DFT results

DFT-r2SCAN run on ThB6 in Pm-3m, (311) slab, 3.7 Å film finished: surface energy = 2.26 J/m2
DFT-r2SCAN run on NiFe in P-6m2, (11-20) surface, 7.4 Å film (remark: doubtful: it includes the strain energy of another functional's geometry) finished: surface energy = 2.22 J/m2
PET-OMat-S (machine-learned potential) run on InGaAsSb in R3m, (11-20) slab, 4.3 Å film finished: surface energy = 0.27 J/m2
DFT-PBE run on Mg2CdZnO4 in P3m1, (11-20) slab, 4.9 Å film (remark: doubtful: it includes the strain energy of another functional's geometry) finished: surface energy = 1.19 J/m2
DFT-PBEsol run on CSi2 in Imma, (110) slab, 7.6 Å film finished: surface energy = 1.49 J/m2
Tersoff (force field) run on alpha-BeO, (10-10) slab, 11.7 Å film finished: surface energy = 0.75 J/m2
DFT-PBEsol run on VMoC in I-4m2, (100) slab, 4.2 Å film finished: surface energy = 2.39 J/m2
EAM (force field) run on AgAl5 in C2/m, (100) slab, 7.1 Å film finished: surface energy = 0.98 J/m2